DFT results

Compound	Case	Functional	Remark	Result
amorphous In-Ga-Zn oxide (In:Ga:Zn = 1:4:1)	In atom (bonded to 5 O; 3.87 Å from the defect) at an O vacancy holding two H (charge +2; as one H on metal and a hydroxyl; the missing O was bonded to 3 Ga; nearest metals Ga at 1.8 Å, Ga at 2.4 Å, Ga at 2.8 Å, Ga at 2.9 Å and Ga at 3.1 Å)	HSE06 on r2SCAN geometries	such values missed their lab check, which had only other elements; a learned potential made the glass	quadrupole coupling C_Q of ¹¹⁵In -306 MHz
NH₂/NH-terminated β-Si₃N₄(0001) with 6.0 NH₂ nm⁻² and 6.0 NH nm⁻²	C atom (in C3H7Cl2Si; bonded to 3 H and C) of the adsorbed product of the step N-H* + Si(nPr)Cl3 → N-Si(nPr)Cl2* + HCl, adsorbed at an areal density of 0.67/nm²	PBEsol ΔSCF on r2SCAN+rVV10 geometries	not checked against measurements; the product may have lower forms	core-level C 1s binding-energy shift (relative to C bonded to 3 H and C in gaseous Si(nPr)Cl3) -1.62 eV
clean Ru(0001)	C atom (bonded to O and 2 C, and to Ru of the surface; C-O 1.39 Å, C-C 1.47 to 1.52 Å, C-surface Ru 2.19 Å) of intact adsorbed hexafluoroacetylacetone (enol), adsorbed at an areal density of 0.99/nm²	r2SCAN+rVV10	-	height above the adsorbate-free surface's top heavy atom 2.0 Å
rutile TiO₂ with 2 Ga_Ti and 1 V_O per 8-f.u. cell	lowest-energy config. found, fully strained (101) epi film on SnO₂, SG P1, ideal rutile a, b, c axes	GGA-PBEsol	not checked against measurements; for one orientation of the dopants	lattice constant a 4.737 Å; lattice constant b 4.772 Å; lattice constant c 2.949 Å; volume per formula unit 33.22 Å³; largest deviation of a cell angle from 90° 3.7 degrees
H-precovered Mo(110) (10.7 H per nm²) with adsorbed MoOCl₄	A = 1.12 nm²	rev-vdW-DF2	an adsorbed state may be short-lived; it may split as it lands	net Bader charge on the adsorbate -1.99 e; work function change on adsorption 0.83 eV; highest harmonic wavenumber of the adsorbate 486 cm-1
dissociation of adsorbed SiH₄ into adsorbed SiH₃ and H on Cl-precovered Rh(111) (4.0 Cl atoms per nm²)	A = 1.01 nm²	harmonic transition-state theory on RPBE//rev-vdW-DF2	an adsorbed state may be short-lived; it may split as it lands; no saddle was found on the path; further bonds break past the saddle; the reactant is unbound in this method, so this means little	log10 of the forward rate constant in s⁻¹ (200 °C) 12.1; log10 of the forward rate constant in s⁻¹ (300 °C) 12.3; log10 of the forward rate constant in s⁻¹ (400 °C) 12.5
amorphous oxide of Ga and Zn in the atomic ratio 1:2	Zn atom (neighbours O at 1.92, 1.97, 2.04 and 2.05 Å; nearest metal Zn at 2.87 Å; 4.65 Å from the defect) at an O vacancy (charge +1; the missing O was bonded to 2 Ga and 2 Zn; nearest metals Zn at 1.7 Å, Ga at 1.8 Å, Ga at 2.2 Å, Zn at 2.9 Å and Ga at 3.6 Å)	LAK on r2SCAN geometries	a learned potential made the glass; this form is never the stable one in HSE06	net s spin on the atom (in its PAW sphere) 0.003 electrons; net p spin on the atom (in its PAW sphere) 0.003 electrons; net d spin on the atom (in its PAW sphere) 0.001 electrons
the reaction HCl* + O* → OH* + Cl* on Ni/Si-terminated NiSi(111)	-	r2SCAN+rVV10//rev-vdW-DF2	the same calculation in rev-vdW-DF2 missed its lab check	activation barrier from the separately adsorbed reactants 0.01 eV
the reaction SiClN(C(CH3)(NCH(CH3)2))(CH(CH3)2)* → iPr-amd* + SiCl* on Si-terminated NiSi2(111)	iPr-amd: N,N'-diisopropylacetamidinate	harmonic transition-state theory on rev-vdW-DF2	this method missed its lab check on barriers; the barrier may be too low, as DFT didn't follow the whole path	log10 of the forward rate constant in s⁻¹ (200 °C) 6.0; log10 of the forward rate constant in s⁻¹ (300 °C) 7.2; log10 of the forward rate constant in s⁻¹ (400 °C) 8.1; log10 of the backward rate constant in s⁻¹ (300 °C, per site at unit coverages) 6.6
hydrogen-terminated Ge(001)-2×1 surface	reaction SiH2(g) + H* → SiH3* (insertion in a surface bond) at a surface Sn atom next to Ge, surface supercell of 2.56 nm²	ωB97M-V//r2SCAN+rVV10 with a CCSD(T) cluster correction	not checked against measurements; a structure isn't fully relaxed	reaction energy (from the separated reactants to the product) -2.91 eV
low-density a-InGaZnO₄ (ρ = 5.24 g/cm³)	O atom (bonded to 3 Ga at 1.82 to 1.90 Å), defect-free, melt-quenched sample 6	HSE06 on r2SCAN geometries	such values missed their lab check; a learned potential made the glass	quadrupole coupling C_Q of ¹⁷O 5.64 MHz
a-SiO₂ (4.1 OH/nm²)	reaction O-H* + AlMe2(OiPr) → O-AlMe2* + iPrOH (AlMe2(OiPr) = isopropoxodimethylaluminium) at a full inhibitor layer of bis(dimethylamino)dimethylsilane (bound by SiMe2(NMe2)2 + H* → SiC4H12N* + C2H7N; 2.1 per nm²), supercell area of 1.45 nm²	optB88-vdW//r2SCAN+rVV10	not checked against measurements; one patch of a glass that a learned potential made; the slab has a lower form; the top may be a constrained point on the way into the layer	transition-state energy (relative to the separated reactants) -0.86 eV
cubic diamond (carbon)	F interstitial defect, q = +1, n_def = 1 × 10²⁰ cm⁻³, no scattering by free carriers	HSE06 (partly with r2SCAN force constants) + T-matrix and Boltzmann transport	the same calculation in r2SCAN missed its lab check on dopants that give free carriers; from a small supercell, whose images affect the defect strongly; rough, as an atom is too loosely held to be harmonic	reduction of the lattice thermal conductivity at 300 K 60 %; added thermal resistivity at 300 K 0.57 m K/kW
F-atom loss on electron ionization of gaseous InHF (products: InH⁺ + F + 2 e⁻)	-	B2GP-PLYP-D3(BJ)//ωB97X-D3(BJ)	not checked against measurements	thermochemical threshold energy at 0 K 11.50 eV
Ti(HCl)(NH2)CpCl adsorbed on N/Ti-terminated TiN(100)	-	rev-vdW-DF2	this method missed its lab check; close to its periodic image, so may depend on the cell's size; some starts fell apart, so it may be short-lived	formation energy (against Ti(s), CH4(g), HCl(g), NH3(g) and H2(g)) 1.42 eV
isolated slab with 8 metal-atom layers built from bulk P21/c Hf₀.₅Zr₀.₅O₂ in the (100) orientation	Hf and Zr ordered on alternating planes, unpassivated	r2SCAN+rVV10	not checked against measurements	mean cation Bader charge in cation layer 1 (counted from the surface, mean of both faces) 2.57 e; mean cation Bader charge in cation layer 2 (counted from the surface, mean of both faces) 2.65 e; mean cation Bader charge in cation layer 3 (counted from the surface, mean of both faces) 2.66 e; mean cation Bader charge in cation layer 4 (counted from the surface, mean of both faces) 2.66 e